First-principles data

## (112̄0) Cd₂AsCl surface [P3m1], 9.0 Å film
HSE06 hybrid DFT results
calculated E_gap: 1.45 eV

## ordered GeS₀.₅Se₀.₅ [P2₁/m]
rev-vdW-DF2 results
average electron effective mass: 0.25 m_e

## ordered Ge₁.₅Si₁.₅N₄ [P6̄], neutral N monovacancy (next to 2 Ge and 1 Si), 28-atom cell, from the pure elements
r2SCAN+D3(BJ) results
remark: doubtful: it includes the strain energy of another functional's geometry
ΔEf: 3.63 eV

## titanium iron boride TiFeB₂ [Pmn2₁], (1 0 0)-oriented surface, 9.1 Å film
DFT (PBE) results
remark: not the ground state
work function: 4.14 eV

## PbGeCTe [P3m1], 2D sheet, 1 layer
rev-vdW-DF2 results
average nearest-neighbor distance: 2.280 Å
separation of the outermost nuclei along the surface normal: 5.688 Å
lattice parameter a: 3.313 Å

## ZrPtGe2 [Pmn21]
DFT (PBE) results
formation energy per atom: -0.57 eV per atom

## (1 0 0) alpha-cristobalite-like carbon dioxide surface, 6.0 Å film
HSE06@PBE results
E_vac − E_VBM: 9.61 eV

## ordered Cd₀.₅Zn₀.₅Te [Cm]
DFT (PBEsol) results
calculated E_gap: 0.85 eV

## Y4Sb2S3 [P-6m2], Ge substituting for Sb (site 1 of 2), 16.7% Ge
DFT (PBE) results
remark: doubtful
total spin moment per cell: 0.258 Bohr magnetons
largest single-site spin moment (m_max): 0.137 Bohr magnetons

## titanium tin selenide Ti₂Sn₃Se₁₀ [C2/m]
PBE+D3(BJ) results
mean density of states in a window of roughly ±0.4 eV centred on EF: 0.328 states/eV per atom

## (1 1 0) rock-salt zirconium(III) nitride surface, 8.1 Å film
DFT (PBE) results
remark: doubtful: it includes the strain energy of another functional's geometry
specific surface energy: 2.70 J/m^2

## (1 1 0) zinc-blende aluminum monophosphide surface, 5.8 Å film
r2SCAN meta-GGA results
E_vac − E_VBM: 5.76 eV

## CoNi3Si8 [Cmmm], Ag substituting for Ni (site 1 of 2), 1 in 6
DFT (PBEsol) results
ΔE_sub: 3.48 eV

## niobium antimonide Nb₃Sb [P4₂/mmc], under -1.6% of biaxial strain in the (001) plane
DFT-LDA results
remark: doubtful
mean density of states in a window of roughly ±0.4 eV centred on EF: 0.566 states/eV per atom

## Hf₄CN₃ [I4/mmm], neutral C self-interstitial, 32-atom cell, from the pure elements
DFT (PBEsol) results
ΔEf: 4.82 eV

## NiFe intermetallic [R3̄m], (101̄0)-oriented surface, 5.0 Å film
DFT (PBEsol) results
average nearest-neighbor distance: 2.414 Å
distance between the top and bottom atomic planes of the slab: 4.149 Å
shortest nearest-neighbor distance: 2.391 Å